First-principles data

compound	symmetry	system	functional	remark	result
In₃Ga₂Al₃N₈	Cmm2, #35	point defect Al(Ga)⁰ (site 1 of 2), vs. pure elements, 32 atoms/cell	mBEEF	doubtful: it includes the strain energy of another functional's geometry	defect formation energy -1.93 eV
molybdenum phosphide	P3m1, #156	-	HSE12	-	density of states within about 0.4 eV of the Fermi level 0.308 states/eV per atom
Ta2MoSi2C5	P3m1	-	TPSS	doubtful: it includes the strain energy of another functional's geometry	energy of formation 0.13 eV per atom
La₂AsSb	P4/mmm, #123	(110) surface plane, film 12.6 angstroms in thickness	r2SCAN meta-GGA	-	mean distance to the nearest neighbour 3.104 Å; distance between the film's outermost nuclei 9.938 Å; shortest distance between two atoms 2.988 Å
Ba₄GeTeI₂	P2/m, #10	-	SG4	-	energy of formation -1.38 eV per atom
SnGe₃	R3m, #160	point defect V(Ge)⁰ (site 3 of 6), supercell of 32 atoms	DFT (PBEsol)	-	density of states within about 0.4 eV of the Fermi level 0.193 states/eV per atom
Mg₂CdS₂Se	Cmc2₁, #36	(010) surface plane, film 10.7 angstroms in thickness	HSE06 hybrid DFT	-	ionization potential 6.78 eV
AgNbS₃	Cmcm, #63	-	HSE06 hybrid DFT	doubtful: it includes the strain energy of another functional's geometry	energy of formation -0.75 eV per atom
LaH2I	P-3m1	sheet, 1 layer	N12-SX	-	ionization potential 6.28 eV
Hg₃ZnSe₄	I4̄2m, #121	(100) surface plane, film 15.0 angstroms in thickness	DFT-LDA	doubtful: it includes the strain energy of another functional's geometry	surface energy 0.76 J/m²
HfTi3Cr3N7	I4mm	-	r2SCAN meta-GGA	not the ground state	energy of formation -1.43 eV per atom
Ir₃PtGe₄	Pm, #6	point defect Geᵢ⁰, vs. pure elements, 32 atoms/cell	HSE06 hybrid DFT	doubtful: it includes the strain energy of another functional's geometry	defect formation energy 2.60 eV
YLuF₆	Fm3̄m, #225	-	optB88-vdW	doubtful	hole mass (harmonic mean over directions) 4.652 m_e
SrPdAl3	I4mm	(100) surface, 8.7 Å film	DFT (PBEsol)	-	surface energy 1.11 J/m²
Pt₅NiGe₃	Cm, #8	point defect Ge(Pt)⁰ (site 3 of 3), vs. pure elements, 27 atoms/cell	r²SCAN+SOC	doubtful: it includes the strain energy of another functional's geometry	defect formation energy 1.93 eV
TaW₄Mo₃	Pmmm, #47	point defect Re(Mo) (site 1 of 2), 1-in-12 replacement	r2SCAN meta-GGA	-	lattice constant a 3.171 Å; lattice constant b 4.490 Å; lattice constant c 8.987 Å; mean distance from the doped site to its 8 nearest neighbours 2.728 Å; change in volume per atom -0.151 %
Ge₂Si₂C	Cm, #8	-	r²SCAN+SOC	-	density of states within about 0.4 eV of the Fermi level 0.038 states/eV per atom
Au2In3Sn	P-4m2	neutral In-on-Au antisite, 24-atom cell	r2SCAN meta-GGA	-	mean outward shift of the defect site's first shell of neighbours 0.111 Å; largest shift of a host atom 0.136 Å
aluminum fluoride	Pm3̄m, #221	point defect Heᵢ⁰, in the aluminum-rich limit, using a cell of 64 atoms	HSE06 hybrid DFT	doubtful: it includes the strain energy of another functional's geometry	defect formation energy 0.23 eV
Pd13Au3	Amm2	Ni substituting for Pd (site 1 of 7), 1 in 26	r2SCAN meta-GGA	-	largest spin moment on one atom 1.196 μB
Cs₃K₃Te₂SSe₃	R3, #146	-	DFT (PBEsol)	-	bulk modulus 14 GPa
CaIrNi	C2/m, #12	point defect V(Ni)⁰, supercell of 36 atoms	PBEsol+DMFT	-	largest lasting moment of a d shell in the paramagnet 0.163 μB; largest instantaneous moment of a d shell 1.002 μB
K5H3F2	C2/m	-	DFT (PBEsol)	-	bulk modulus 21 GPa
MnNiCl6	P-31m	neutral H interstitial, 24-atom cell, from the pure elements	HSE06 hybrid DFT	doubtful: it includes the strain energy of another functional's geometry	defect formation energy -0.92 eV